DFT results

RPBE predicts that a regular Si-Si bond near the interface of SiO2 on Si(001) (0.2 Å into the amorphous SiO2 from interface 2, total charge 0, reaction: Si-Si + HCl → Si-Cl + H-Si) (remark: one path at one site in one model; an end point may not be fully relaxed; the path dips below its end; not checked against measurements) has an energy difference between final and initial states, E_f − Ei of 1.85 eV. LC-ωPBE gives a threefold-coordinated As with a dangling bond, bonded to one As, one Ga and one In, near the interface of Al2O3 on the As-terminated In0.5Ga0.5As(001) surface (1.4 Å into the In0.5Ga0.5As from interface 2, the lower As-terminated (001) face of In0.5Ga0.5As against Al2O3, total charge 0, reaction: among the atoms of As• + HCl, a step that breaks As-H and forms As-H) (remark: one path at one site in one model; the dangling bond's spin starts on another atom; not checked against measurements) an energy difference between final and initial states, E_f − Ei of -0.01 eV. RPBE gives a Ge dangling bond (backed by three Ge) near the interface of Al2O3 on Ge(001) (0.7 Å into the Ge from interface 1, the upper (001) face of Ge against Al2O3, total charge 0, reaction: Ge-H → bare Ge + H in a nearby bond) (remark: one path at one site in one model; the bonds that change differ from those named; may include a change elsewhere in the stack; not checked against measurements) an energy difference between final and initial states, E_f − Ei of 0.65 eV. HISS predicts that regular Ge–Ge pair bond in the near-interface region of GeO2 on Ge(001) (1.1 Å into the Ge from interface 1, total charge 0, reaction: among the atoms of Ge-Ge + NH3, a step that breaks Ge-Ge, Ge-Ge, Ge-N and N-H and forms Ge-H, Ge-N and Ge-H) (remark: one path at one site in one model; not checked against measurements) has an energy difference between final and initial states, E_f − Ei of 2.79 eV.